Crystal & Symmetry & Theory & Remark & Result \\
\hline
AlZr/a-SiO₂ & - & r2SCAN meta-GGA & a learned potential made the glass & gate electrode EWF 3.79 eV; separated-electrode WF 3.85 eV; unrelaxed work of separation 1.10 J/m² \\
I4/mcm Ta₅Si₃(211)/R3̄m RbSmS₂(101̄4) junction & - & r2SCAN+rVV10 & - & shortest nearest-neighbor distance across the interface 2.47 Å; interface dipole Δ 1.97 eV \\
P2₁/c Pd₇Se₂(001)/Fm3̄m Pd(100) junction & - & r2SCAN+rVV10 & - & W_sep 2.83 J/m²; shortest nearest-neighbor distance across the interface 2.35 Å; contact potential difference Φ(film) − Φ(substrate) -0.170 eV \\
Tl3In5Se8 & P422 & HSE06 with spin-orbit coupling where it matters, averaged at 300 K, over all directions & - & average hole effective mass (HSE06) 0.49 m₀ \\